Computed values

When an O atom (neighbours Ga at 1.86 Å (which has 4 O), Zn at 1.96 Å (4 O), Zn at 2.00 Å (4 O), Zn at 2.24 Å (4 O); 2.81 Å from the defect) at interstitial H (charge -1; as H on metal; nearest metals Zn at 1.6 Å, Ga at 2.0 Å, Zn at 3.0 Å, Zn at 3.1 Å and In at 3.2 Å) in low-density non-crystalline InGaZnO4 (mass density 5.53 g/cm³) is calculated with HSE06 ΔSCF on r2SCAN geometries (remark: not checked against measurements; a learned potential made the glass; usually not the lowest form at this charge; without the cell's charged background, about 0.2 eV higher per unit of positive charge), the O 1s core-level binding energy shift relative to the O average in the defect-free film is 0.16 eV.